NaICl3 (space group C2/m, #12)
functional: r²SCAN+rVV10
distance between the nearest iodine and chlorine atoms: 2.50 Å
distance between the nearest sodium and chlorine atoms: 2.76 Å

Al8Au5La2Si2 (space group Cmmm, #65)
functional: r2SCAN
minimum Si–Si interatomic distance: 2.45 Å
distance between the nearest gold and silicon atoms: 2.49 Å
distance between the nearest gold and aluminum atoms: 2.59 Å
distance between the nearest lanthanum and silicon atoms: 3.21 Å

CoGe4 (space group P3121)
functional: r2SCAN
distance between the nearest cobalt and germanium atoms: 2.41 Å

InY2Te4 (space group Fd-3m, #227)
functional: r²SCAN+rVV10
distance between the nearest indium and tellurium atoms: 2.90 Å
distance between the nearest yttrium and tellurium atoms: 3.07 Å

SnAgMgSc (space group Pmmm, #47)
functional: r2SCAN
distance between the nearest magnesium and silver atoms: 2.98 Å
distance between the nearest scandium and tin atoms: 2.98 Å

CuNaSe (space group P4/nmm, #129)
functional: r2SCAN
distance between the nearest copper and selenium atoms: 2.53 Å
distance between the nearest sodium and selenium atoms: 2.97 Å

GaPrTeO6 (space group P-31c, #163)
functional: r2SCAN
distance between the nearest tellurium and oxygen atoms: 1.93 Å
distance between the nearest gallium and oxygen atoms: 1.98 Å
distance between the nearest praseodymium and oxygen atoms: 2.43 Å

Ag6HgF12 (space group R-3)
functional: r2SCAN
distance between the nearest silver and fluorine atoms: 2.13 Å
distance between the nearest mercury and fluorine atoms: 2.26 Å